* Mg8ZnCdO10 in R-3m, No. 166: GGA-PBEsol (remark: doubtful: it includes the strain energy of another functional's geometry) ΔE_mix vs. R-3m Mg4ZnO5 and R-3m Mg4CdO5 1.734 meV/atom